DFT results

initially clean m-HfO₂(001) with 2.8 HBr/nm² adsorbed (rearranged structure) (1.05 nm² supercell) was studied in r2SCAN+rVV10, where its shift of the vacuum level from the unmodified surface, relative to the potential deep in the slab equals 0.22 eV.

initially bare wurtzite ZnO(10-10), after adsorbing 11.9 H per nm² (1.34 nm² cell) was studied in r2SCAN+rVV10, where its shift of the vacuum level from the unmodified surface, relative to the potential deep in the slab equals 0.71 eV.

the surface formed by adsorbing HBr on bare InP(110) at an areal density of 4.1 nm⁻² (1.47 nm² supercell) was studied in rev-vdW-DF2//r2SCAN+rVV10 (remark: r2SCAN+rVV10 missed its lab check on level shifts), where its shift of the vacuum level from the unmodified surface, relative to the potential deep in the slab equals 1.06 eV.

Within HSE06//r2SCAN+rVV10, HCl-dosed-and-adsorbed Si(100)(2×1)-H (one H atop each dimer atom, 2.5 HCl taken up per nm²) (1.18 nm² supercell) (remark: a rebuilt layer, which a real surface needn't reach; r2SCAN+rVV10 missed its lab check on level shifts) is found to have a shift of the vacuum level from the unmodified surface, relative to the potential deep in the slab of 0.40 eV.

Within HSE06//r2SCAN+rVV10, hydroxylated α-Al2O3(0001), with 15.3 bridging OH per nm², after replacing 10.2 OH per nm² by Br (1.37 nm² cell) (remark: a rebuilt layer, which a real surface needn't reach) is found to have a shift of the vacuum level from the unmodified surface, relative to the potential deep in the slab of 4.17 eV.

Within rev-vdW-DF2//r2SCAN+rVV10, Si0.5Ge0.5(100), with OH on each dimer's Si and H on its Ge, on alternate sides of the row, after replacing 0.8 OH per nm² by F (1.23 nm² supercell) (remark: one random arrangement of the alloy; r2SCAN+rVV10 missed its lab check on level shifts) is found to have a shift of the vacuum level from the unmodified surface, relative to the potential deep in the slab of 0.21 eV.

Within rev-vdW-DF2//r2SCAN+rVV10, the initially bare amorphous InGaZnO₄ surface after substitution of 2 F for each of 7.7 O atoms per nm² (1.16 nm² supercell) (remark: a rebuilt layer, which a real surface needn't reach; one patch of a glass that a learned potential made) is found to have a shift of the vacuum level from the unmodified surface, relative to the potential deep in the slab of 1.20 eV.

Ge(100)-p(2×2) + 3.1 Cl/nm², adsorbed on the bare buckled-dimer surface (1.28 nm² supercell) was studied in RPBE//r2SCAN+rVV10 (remark: r2SCAN+rVV10 missed its lab check on level shifts), where its shift of the vacuum level from the unmodified surface, relative to the potential deep in the slab equals 0.91 eV.

Within RPBE//r2SCAN+rVV10, HCl/hydroxylated m-ZrO₂(1̄11), θ(HCl) = 1.5 nm⁻², bridging OH before adsorption 4.5 nm⁻² (1.33 nm² supercell) (remark: a rebuilt layer, which a real surface needn't reach) is found to have a shift of the vacuum level from the unmodified surface, relative to the potential deep in the slab of 0.50 eV.

initially clean beta-Si₃N₄(101̄0) with 3 O substituted for 2 N at each of 1.5 × 10¹⁴ sites/cm² (1.32 nm² supercell) was studied in HSE06//r2SCAN+rVV10 (remark: a rebuilt layer, which a real surface needn't reach), where its shift of the vacuum level from the unmodified surface, relative to the potential deep in the slab equals -0.40 eV.

α-quartz SiO2(0001) with 9.7 geminal silanols per nm², after replacing 3.5 OH per nm² by F (1.44 nm² cell) was studied in r2SCAN+rVV10, where its shift of the vacuum level from the unmodified surface, relative to the potential deep in the slab equals 0.19 eV.

the surface formed by adsorbing HF on bare AlN(101̄0) at an areal density of 2.2 nm⁻² (0.93 nm² supercell) was studied in rev-vdW-DF2//r2SCAN+rVV10, where its shift of the vacuum level from the unmodified surface, relative to the potential deep in the slab equals 0.77 eV.

Within r2SCAN+rVV10, fluorinated bixbyite In₂O₃(111) (3.4 bridging F/nm²) after adsorption of 2.3 HF/nm² (1.78 nm² supercell) (remark: a rebuilt layer, which a real surface needn't reach) is found to have a shift of the vacuum level from the unmodified surface, relative to the potential deep in the slab of 0.21 eV.

hydroxylated bixbyite Y2O3(111), with 3.1 bridging OH per nm², after replacing 2.1 OH per nm² by Cl (1.94 nm² cell) was studied in rev-vdW-DF2//r2SCAN+rVV10, where its shift of the vacuum level from the unmodified surface, relative to the potential deep in the slab equals 1.24 eV.

Within RPBE//r2SCAN+rVV10, GaN(0001) with 75% of the surface Ga atoms terminated by OH and 25% by H₂O, after replacement of 1.0 OH/nm² with Br (1.05 nm² supercell) (remark: the polar slab has an unscreened field; the starting surface has a lower form) is found to have a shift of the vacuum level from the unmodified surface, relative to the potential deep in the slab of 0.11 eV.

Within rev-vdW-DF2//r2SCAN+rVV10, the reconstructed clean β-Ga₂O₃(010) surface after replacement of 2.9 O atoms per nm² with 2 Br each (1.37 nm² supercell) (remark: a rebuilt layer, which a real surface needn't reach) is found to have a shift of the vacuum level from the unmodified surface, relative to the potential deep in the slab of -0.32 eV.

Within rev-vdW-DF2//r2SCAN+rVV10, initially bare rutile TiO2(110), after adsorbing 7.8 HF per nm² (1.15 nm² cell) (remark: a rebuilt layer, which a real surface needn't reach; sensitive to the slab's thickness) is found to have a shift of the vacuum level from the unmodified surface, relative to the potential deep in the slab of -0.04 eV.

Within RPBE//r2SCAN+rVV10, a rearranged form of hydroxylated hexagonal La2O3(0001), with OH, after adsorbing 1.7 HF per nm² (1.20 nm² cell) (remark: a rebuilt layer, which a real surface needn't reach) is found to have a shift of the vacuum level from the unmodified surface, relative to the potential deep in the slab of 0.29 eV.

the surface formed by adsorbing HF on bare MgO(100) at an areal density of 5.7 nm⁻² (1.41 nm² supercell) was studied in r2SCAN+rVV10 (remark: a rebuilt layer, which a real surface needn't reach), where its shift of the vacuum level from the unmodified surface, relative to the potential deep in the slab equals -0.88 eV.

4H-SiC(0001), with one H on each top Si atom, after adsorbing 4.1 H per nm² (0.98 nm² supercell) was studied in rev-vdW-DF2//r2SCAN+rVV10 (remark: a rebuilt layer, which a real surface needn't reach; on the hexagonally stacked one of this polytype's two terraces; r2SCAN+rVV10 missed its lab check on level shifts), where its shift of the vacuum level from the unmodified surface, relative to the potential deep in the slab equals -0.47 eV.